Li6HgSn (space group R-3m) | r²SCAN | formation energy -0.36 eV per atom
Cr2 O6 Zn1 (space group #12) | HSE06 | computed band gap 2.31 eV
La2PdCu4Ge3 (space group P-4m2) | r²SCAN | average Bader charge of La 1.57 e | average Bader charge of Pd -0.61 e | average Bader charge of Cu -0.22 e | average Bader charge of Ge -0.56 e
O7 P2 V1 (space group #43) | r2SCAN+U | Pugh's ratio B/G 1.24 | longitudinal wave velocity 5.96 km s⁻¹ | transverse wave speed c_T 3.71 km s⁻¹ | average sound speed v_avg 4.09 km s⁻¹ | Debye temperature 520 K | κ_ph,min 1.4 W/m·K
Sc2VCo3 (space group P63/mmc) | r²SCAN | shear modulus 57.3 GPa | Young's modulus 150 GPa | Poisson coefficient 0.31 | ρ 6.38 g/cm3 | bulk modulus 129 GPa | elastic anisotropy index Aᵁ 1.1
La2Pt6AlGe (space group C2/m) | r²SCAN | EFG V_zz (La) -2.54 ×10²¹ V/m² | EFG asymmetry parameter η at the La site 0.18 | absolute value of the nuclear quadrupole coupling constant of lanthanum 12.6 MHz | position of the highest-frequency peak in the lanthanum NQR spectrum 2.70 MHz | EFG V_zz (Al) -3.63 ×10²¹ V/m² | EFG asymmetry parameter η at the Al site 0.18
In1 Pd2 Sb1 (space group #14) | r²SCAN | EFG V_zz (In) 7.76 ×10²¹ V/m² | EFG asymmetry parameter η at the In site 0.53 | absolute value of the nuclear quadrupole coupling constant of indium 145 MHz | position of the highest-frequency peak in the indium NQR spectrum 23.6 MHz | EFG V_zz (Sb) -9.36 ×10²¹ V/m² | EFG asymmetry parameter η at the Sb site 0.36
Mn2 Na14 O9 (space group #147) | r2SCAN+U | Mn 3d electron count per atom (filled states) 5.2 | DOS-weighted average of E − E_VBM over occupied Mn 3d states -2.23 eV | O 2p electron count per atom (filled states) 5.4 | DOS-weighted average of E − E_VBM over occupied O 2p states -2.03 eV